Calculated properties

Cu_6 on clean Ge(100)-p(2×2) with buckled dimers, without surface reaction by PBEsol (remark: the same calculation in r2SCAN+rVV10 missed its lab check; an atom lies within the surface) -> energy of the heaped or upright form less the flat-lying form -0.16 eV
H2S on bare alpha-MoO3(010), molecularly adsorbed at 0.77 per nm² by r2SCAN+rVV10 -> deformation energy of the substrate 0.02 eV, deformation energy of the adsorbate 0.00 eV, E_int between the deformed adsorbate and surface -0.26 eV, nonlocal correlation contribution to the adsorption energy (dispersion) -0.13 eV, ΔZPVE upon adsorption 0.05 eV, highest-frequency harmonic mode of the adsorbate 2715 1/cm
amorphous InGaZnO4 of low density (5.24 g/cm³), O atom (bonded to 2 Ga and 1 Zn; 2.96 Å from the defect) at an O vacancy (charge 0; the missing O was bonded to 2 Ga and 2 Zn; nearest metals Ga at 1.5 Å, Ga at 1.6 Å, Zn at 2.5 Å, Zn at 3.3 Å and Zn at 3.6 Å) by HSE06 on r2SCAN geometries (remark: such values missed their lab check; a learned potential made the glass) -> C_Q(¹⁷O) 5.47 MHz
second transition state in the aqueous cleavage of the Si-N bond of Si(NHSiH3)2(OH)-NHSiH3 (a cluster model of silicon nitride) by HF with acetic acid, 3 further explicit waters, etchant at 1 mol/L, its parts already together, associative path; at this point: Si-N breaks by B3LYP-D4/C-PCM -> Si–N distance to the leaving group 2.597 Å, modulus of the imaginary frequency ωi 88 1/cm
arsenic-doped Si3Ge (P-4m2) containing 2.5×10²⁰ cm⁻³ of substitutional As_Si (0.694% of that sublattice), ordered alloy, periodic array of neutral dopants, site beside 2 Si and 2 Ge, at the undoped r2SCAN lattice, site symmetry mm2, no spin-orbit coupling by LAK on r2SCAN geometries (remark: not checked against measurements; another form is close in energy, and other methods may prefer it) -> electron Fermi energy (EF − Ec) from the unperturbed host band structure at the same carrier concentration 0.226 eV, electronic density of states at EF from the undoped band structure, rigidly filled with the same number of conduction electrons 2.7e+21 per eV per cm³
S on Zr's site in free-standing monolayer 1T-ZrS2 by r2SCAN+rVV10 (remark: an unsure charge correction; such values missed their lab check) -> transition level ε(2+/0) measured from the VBM -0.13 eV, transition level ε(2+/0) measured down from the CBM 1.67 eV, CTL (+2/0) w.r.t. vacuum -6.93 eV
the gas-phase reaction Ir(Me-amd)(C2H4)2 → Ir(Me-amd)(C2H4) + C2H4, Me-amd: N,N'-dimethylacetamidinato by CCSD(T)//PBE0-D3(BJ) (remark: not checked against measurements) -> ΔH_diss(298 K) of the bond 211.6 kJ/mol
a-SiO2 (4.1 OH/nm²), reaction O-H* + Ru(EtCp)(NC4H4) → O-Ru(EtCp)* + pyrrole (Ru(EtCp)(NC4H4) = (ethylcyclopentadienyl)(pyrrolyl)ruthenium) at a full inhibitor layer of acetic acid (bound by AcOH + OH* → C2H3O2* + H2O; 3.4 per nm²), 1.45 nm² of surface per supercell by HSE06-D3(BJ)//r2SCAN+rVV10 (remark: not checked against measurements; one patch of a glass that a learned potential made; the slab has a lower form) -> reaction energy from the separated reactants to the adsorbed products 0.74 eV